DFT results

Q: What does r²SCAN+rVV10 give for BeGaBSe$_4$ in I$\bar{4}$, no. 82?
A: The calculated band-gap energy is 2.59 eV.

Task: estimate the rev-vdW-DF2 result for HfMoTe$_2$S$_2$ in P$\bar{3}$m1, no. 164.
Answer: calculated band-gap energy 0.00 eV